Q: What does rev-vdW-DF2 give for the band of the O-H stretch of weakly hydrogen-bonded OH bonded to Si and Y (one mode per cell) at the reacting site after the step Y-O-H* + HfCl4 → Y-O-HfCl3* + HCl (earlier: YCp3 binds at O-H and loses Cp as CpH, then H2O replaces the grafted group's Cp with OH, releasing CpH (twice)) on α-cristobalite SiO2(101) with a single-silanol density of 4.9 nm⁻² (1.6 nm² cell) (remark: such values missed their lab check in r2SCAN+rVV10; one OH had gained or lost an atom beforehand, which the equation doesn't show; the product may have lower forms)?
A: The harmonic wavenumber is 3474 cm-1.